adsorbate-free buckled-dimer Si(100)-p(2×2) surface, one impact of a neutral 50 eV Ne atom, launched straight down at a 0 K slab, toward a spot 0.1 Å from the highest Si atom, on a line 0.10 Å from a top Si and 1.82 Å from another Si 1.4 Å below the top, depths counted down from the highest host atom, negative values lying above it / r2SCAN molecular dynamics (remark: the pseudopotentials make the closest collision's repulsion too low; one trajectory, not a mean) / kinetic energy of the slab (at 31.1 fs): 37.63 eV / kinetic energy of the slab (at 45.6 fs): 28.70 eV / kinetic energy of the slab (at 86.4 fs): 14.89 eV / kinetic energy of the slab (at 506.5 fs): 4.59 eV
pristine TiN(100), one impact of a neutral 25 eV Xe atom, at normal incidence, aim 0.1 Å from the highest Ti, passing 0.10 Å from Ti at depth 0.2 Å and 0.10 Å from N at depth 2.2 Å, slab at T = 0 K, depths relative to the highest host atom (positive below, negative above) / r2SCAN molecular dynamics (remark: one trajectory, not a mean) / kinetic energy of the slab (at 277 fs): 5.43 eV
a-Si3N4 with F and NH (rearranged structure), one impact of a neutral 50 eV Ar atom, 0° off-normal, 0 K slab, initial line of flight 0.33 Å from H (z = 1.0 Å) and 0.78 Å from N (z = 1.8 Å), depth z positive into the slab from the outermost host atom / r2SCAN molecular dynamics (remark: one trajectory, not a mean; a learned potential made the glass) / kinetic energy of the slab (at 0.8 fs): 0.00 eV / kinetic energy of the slab (at 5 fs): 0.00 eV / kinetic energy of the slab (at 9.2 fs): 0.02 eV / kinetic energy of the slab (at 13.5 fs): 1.17 eV / kinetic energy of the slab (at 16.9 fs): 5.72 eV / kinetic energy of the slab (at 18.4 fs): 7.64 eV